DFT results

HSE06 run on hexagonal La2O3 (P-3m1), Zn on La's site, charge 0, spin 1/2, about Cs symmetry, nucleus: La with 7 O at 2.34 to 2.80 Å, 2.8 Å from the atom with the most spin, mean of 2 alike (remark: a lower, rearranged state exists; the isotropic part lacks core polarization) finished: principal ¹³⁹La hyperfine value (smallest in size) = -9.17 MHz, principal ¹³⁹La hyperfine value (middle in size) = -10.4 MHz, principal ¹³⁹La hyperfine value (largest in size) = -12.9 MHz